Simulation summary

- ordered AlSiTe₀.₅Se₀.₅ (space group #10): mTASK (remark: doubtful) mean electron effective mass 0.54 m_e
- AlGeTe₃ (space group #162), 2D slab, number of layers: 2: vdW-DF-cx ionization energy 5.4 eV
- Nb₆PtGe (space group #200), neutral niobium antisite on the platinum site (Nb(Pt)), relative to the pure elements, supercell of 32 atoms: SOGGA11 (remark: doubtful: it includes the strain energy of another functional's geometry) formation energy 1.2 eV
- KLiRhF6 (space group P312): hybrid DFT (HSE06) net magnetic moment 0.1 μB/atom
- CoNi4 (space group I4/m), (100) surface, 8.2 Å film: SevenNet-0 (machine-learned potential) surface energy 2.2 J/m2
- AsP₃ (space group #2): rVV10 formation energy 0.0 eV/atom
- AuSbS₂(010) surface (space group #2), slab thickness = 11.6 Å: HSE12 calculated smallest direct gap 1.828 eV
- Ta₂CrS₆ (space group #12), 2D slab, 1L nanosheet: DFT (r2SCAN) work function 5.3 eV
- 1T-PdTe₂, boron replacing tellurium (B(Te)), substituted fraction x = 1/18: DFT (r2SCAN) lattice constant a 4.030 Å, lattice constant c 5.268 Å, mean distance from the doped site to its 3 nearest neighbours 2.138 Å, change in volume per atom -1.048 %
- Ru2CoAgAl4 (space group R-3m), neutral Ru-on-Ag antisite, 32-atom cell: DFT-PBEsol density of states within about 0.4 eV of the Fermi level 0.295 states/eV per atom
- Ti₃Nb₃Co₇ (space group #160), neutral cobalt antisite on the titanium site (Co(Ti)) (site 2 of 3), relative to the pure elements, supercell of 52 atoms: DFT-PBEsol formation energy 0.8 eV
- LaHfNbN₃ (space group #11), neutral hafnium antisite on the niobium site (Hf(Nb)), supercell of 24 atoms: DFT-PBEsol density of states within about 0.4 eV of the Fermi level 0.325 states/eV per atom